Calculated properties

compound & symmetry & case & functional & remark & result \\
\hline
K4GeSe4 & P-43n & K vacancy, site 8e at 0.15 0.15 0.15, in the growth that favours it most & r²SCAN+rVV10 with HSE06 band edges & further charges may be stable & formation energy with Fermi level at valence band top (charge 0) 0.93 eV; formation energy with Fermi level at valence band top (charge -1) 2.11 eV \\
Ca3Ga2Si3O12 & Ia-3d & Ga and Si on each other's sites, charge: 0 & r2SCAN & - & energy to exchange two nearby atoms 1.53 eV \\